{"formula": "pristine MgO(100)", "case": "surface Mg atom (bonded to 4 O, and to 2 F of the adsorbate; level with the adsorbate-free surface's top heavy atom) beside the adsorbed product of the step WF6 → WF5* + F*, adsorbate coverage of 0.71 per nm²", "xc": "HSE06 ΔSCF on r2SCAN+rVV10 geometries", "remark": "its lab check passed, but had no case like this; its calibration, in a metal, may not carry over; the product may have lower forms", "BE(Mg 2p3/2) relative to E_vac of the surface prior to adsorption (single-line experimental calibration) [eV]": 53.85}